DFT results

At the SOGGA level, Fe₆Co₃Ni in Amm2 (remark: doubtful: the cell and its end members may not have kept one structure) shows a mixing energy relative to Fe₃Co₂ and Fe₃Ni₂ in the Fmmm structure of 24.71 meV atom⁻¹.